DFT results

Formula, Case, Functional, Remark, TS energy vs. gas-phase reactant [eV]
the reaction Ru(dmpd)2* → Ru(CH3C(CH)CHC(CH2)CH3)(dmpd)* + H* on Ru(0001) precovered with 7.5 O per nm², "1.59 nm² cell, dmpd: 2,4-dimethylpentadienyl", optB88-vdW//rev-vdW-DF2, the same calculation in rev-vdW-DF2 missed its lab check on clean surfaces' barriers; any barrier to entering the layer is left out, -0.80